Computed values

| Compound | Symmetry | System | Method | Remark | Result |
|---|---|---|---|---|---|
| cubic Sr$_3$SbBr$_3$ | Pm$\bar{3}$m, no. 221 | - | r2SCAN | without LO-TO splitting | maximum zone-center phonon frequency (no LO-TO splitting) 162 cm-1 |
| GaTaO4 | Cmmm | - | HSE06 | - | V/N 10.9 A^3/atom |
| orthorhombic PtRuO$_4$ | Cmmm, no. 65 | - | r2SCAN | - | unit cell dimension a 6.395 angstrom; b-axis lattice constant 6.388 angstrom; cell length c 3.141 angstrom; mass density 9.323 g cm⁻³; average nearest-neighbor distance 1.966 angstrom; average distance d$_{avg}$ from Pt to the 6 nearest atoms 1.999 angstrom |
| Ti2MnFePt4 | Cmmm | - | PET-OMat-S (machine-learned potential) | - | formation enthalpy -0.70 eV/atom |
| trigonal V$_2$TiCN$_2$ | P$\bar{3}$m1, no. 164 | in the unit cell of TiNb$_2$CN$_2$ | HSEsol | - | density of electronic states g(E) within roughly 0.2 eV on either side of the Fermi level 0.501 states/eV per atom |
| trigonal ordered Sc$_{0.5}$Al$_{0.5}$N | P3m1, no. 156 | uniaxial [11$\bar{2}$0] strain of -1.5% | PBEsol | - | V/N 12.2 A^3/atom |
| ScZrSi2P2 | P4mm | - | HSE06 | - | computed electronic band gap 0.00 eV |
| tetragonal ordered ZrVSn$_{0.75}$Ge$_{0.25}$ | I4mm, no. 107 | - | r2SCAN | - | incompressibility 133 GPa |
| hexagonal vanadium(II) selenide | P6$_3$/mmc, no. 194 | ε = +2% along [0001], all other strain components zero | WC | not the ground state | density of electronic states g(E) within roughly 0.2 eV on either side of the Fermi level 1.009 states/eV per atom; Fermi-surface average of v$_F$ 2.229 10⁵ m/s; spin polarisation of the electronic states near the Fermi level 60.50 %; largest atomic spin magnetic moment 2.337 μB |
| tetragonal RuNbZr | I4mm, no. 107 | - | r2SCAN | - | density of electronic states g(E) within roughly 0.2 eV on either side of the Fermi level 0.388 states/eV per atom; Fermi-surface average of v$_F$ 6.022 10⁵ m/s |
| PtCuZn | I4mm | - | PBEsol | - | orientation-averaged ρλ product 10.89 10⁻¹⁶ Ω m²; ρλ perpendicular to the c-axis 11.22 10⁻¹⁶ Ω m²; (ρλ)_c 10.28 10⁻¹⁶ Ω m²; Poisson's ratio (Voigt–Reuss–Hill average) 0.371; speed of sound (longitudinal, polycrystalline) 4.290 km s⁻¹; polycrystalline transverse sound velocity 1.940 km s⁻¹ |
| rhombohedral Al$_2$NP | R3m, no. 160 | biaxial ε$_∥$ = -2.4%, (0001) plane | r²SCAN+rVV10 | - | V/N 14.4 A^3/atom |